Computed values

[LAK on r²SCAN geometries] amorphous 3:2:1 indium-gallium-zinc oxide, In atom (bonded to 6 O at 2.13 to 2.40 Å), pristine structure from quench run 7 (remark: such values missed their lab check, which had only other elements; a learned potential made the glass): ¹¹⁵In quadrupole coupling C_Q (eQV_zz/h) = 118 MHz
[HSE06 on r²SCAN geometries] amorphous indium gallium oxide with an atomic In:Ga ratio of 2:1, In atom (bonded to 5 O and 1 H; to 6 O without the defect; 2.07 Å from the defect) at an O vacancy holding one H (charge -1; as H on metal; the missing O was bonded to 3 In and 1 Ga; nearest metals In at 1.9 Å, Ga at 2.1 Å, In at 2.1 Å, In at 2.6 Å and In at 3.3 Å) (remark: such values missed their lab check, which had only other elements; a learned potential made the glass; the structure isn't a minimum in HSE06; it may ionize in a larger cell; metals trap two of the electrons, and in HSE06 such forms are almost never as stable as charge +1): ¹¹⁵In quadrupole coupling C_Q (eQV_zz/h) = -217 MHz